| Compound | Space group | observed | Theory | Result |
|---|---|---|---|---|
| potassium barium tantalum oxide (KBa₂Ta₃O₁₀) | I4mm | KBa2Ta3O10 (phase not stated): band gap = 3.5 eV (powder) | r²SCAN | calculated band gap 2.45 eV |
| TlPrHg2Te4 | P3m1 | - | r²SCAN+rVV10 | shear modulus 12.8 GPa; Young's modulus 34.4 GPa |
| Cs2CdIBr3 | Cc | - | r²SCAN+rVV10 | density 4.19 g/cm³; energy above competing phases 35 meV/atom; cohesive energy 2.81 eV/atom |
| Cs2AuBi | Cmme | - | r²SCAN+rVV10 | net magnetic moment 0.00 μB per atom |